First-principles data

[HISS] Ac2S2Te (P-3m1), (11-20) slab, 9.7-Å-thick slab: calculated band gap = 2.99 eV
[GGA-PBEsol] PdPtSb2 (P-3m1), (10-10) surface, 10.7 Å film: calculated band gap = 0.00 eV
[GGA-PBEsol] Ga10AlInSb8As4 (P1): calculated band gap = 0.00 eV
[rMS-RPBEl] Ba3Pd3Cu (C2/m): calculated band gap = 0.00 eV
[HSE12s] 16H polytype of cadmium iodide (P63mc), 2D form, thickness of 3 layers: calculated band gap = 3.40 eV; vs experiment: bulk CdI2 (hexagonal): band gap = 3.47 eV
[r²SCAN+D3(BJ)-ATM] Li2Nb2Se3S (P3m1), (11-20) slab, 8.6-Å-thick slab: calculated band gap = 0.17 eV
[r²SCAN] RbPtF6 (R-3m): calculated band gap = 0.00 eV
[r²SCAN] Rb2KCoH6 (Fm-3m): calculated band gap = 2.44 eV